According to PBEsol, Al5 As1 N2 P2 (I-4m2, No. 119) (remark: doubtful: two programs disagree under PBEsol) has a signed birefringence (n_ε − n_ω) of 0.070.